crystal & symmetry & method & result \\
\hline
Ge2TeSe & Pmc21 & r2SCAN+rVV10 and r2SCAN & maximum longitudinal piezoelectric stress coefficient 2.99 C m⁻²; effective d_33 along the optimum direction 153 pC/N; maximum shear piezoelectric charge constant 409 pC/N; unsigned hydrostatic piezo coefficient d_h 3.8 pC/N; longitudinal g_max 90.5 mV m/N; highest thickness coupling coefficient k_t² 13.2 % \\
FeSi-type OsSi & P213 & HSE06 with spin–orbit coupling & S (undoped, τ ∝ 1/DOS, 600 K) 511 μV/K; S (undoped, τ ∝ 1/DOS, 900 K) 349 μV/K \\